First-principles data

| Formula | System | Method | Remark | Local s spin magnetization inside the PAW sphere [electrons] | p spin population ρ_p inside the atom's PAW sphere [electrons] | n_d↑ − n_d↓ in the atom's PAW sphere [electrons] |
|---|---|---|---|---|---|---|
| a-InGaZnO4 (cooling rate 3 K/ps) | Zn atom (neighbours O at 1.92, 1.97, 1.97 and 2.12 Å; nearest metal Ga at 2.84 Å; 5.42 Å from the defect) at an O vacancy holding two H (charge +1; as H2; the missing O was bonded to 1 In, 1 Ga and 1 Zn; nearest metals In at 2.1 Å, Zn at 2.4 Å, Zn at 2.9 Å, Ga at 3.0 Å and Ga at 3.2 Å) | r²SCAN | a learned potential made the glass; it may ionize in a larger cell; this form is never the stable one in HSE06 | 0.003 | 0.001 | 0.001 |